Simulation summary

At the GGA-PBEsol level, CoPt2Ni2 (space group Imm2) shows a near-Fermi-level density of states (DOS, window half-width ≈ 0.2 eV) of 1.250 states/eV per atom, an electron spin polarization in an energy window around E_F of -66.38 % and a maximum site-projected spin moment of 1.945 μ_B.
At the GGA-PBE level, Ni2MnGa (100) (space group I4/mmm) (3.8 Å film) shows a near-Fermi-level density of states (DOS, window half-width ≈ 0.2 eV) of 0.599 states/eV per atom, an electron spin polarization in an energy window around E_F of -7.91 % and a maximum site-projected spin moment of 3.806 μ_B.
At the GGA-PBEsol level, a (11-20) film of TaNbC (about 9 Å thick, with Hf for the outermost Ta) shows a near-Fermi-level density of states (DOS, window half-width ≈ 0.2 eV) of 0.539 states/eV per atom.
At the GGA-PBEsol level, RuIrSi4 (11-20) (space group R-3m) (7.6 Å film) shows a near-Fermi-level density of states (DOS, window half-width ≈ 0.2 eV) of 0.481 states/eV per atom.
At the GGA-PBEsol level, TiMoSi4 (space group F222) shows a near-Fermi-level density of states (DOS, window half-width ≈ 0.2 eV) of 0.358 states/eV per atom.
At the PW91 level, BeGeAs2 (11-20) (space group R3m) (5.7 Å film) (remark: doubtful) shows a near-Fermi-level density of states (DOS, window half-width ≈ 0.2 eV) of 0.264 states/eV per atom.
At the rev-vdW-DF2 level, a sheet of PbSnSe3 (space group R3m) (2 layers) shows a near-Fermi-level density of states (DOS, window half-width ≈ 0.2 eV) of 0.324 states/eV per atom.
At the GGA-PBE level, Co2HfSi2 (space group I4/mmm) shows a near-Fermi-level density of states (DOS, window half-width ≈ 0.2 eV) of 0.529 states/eV per atom.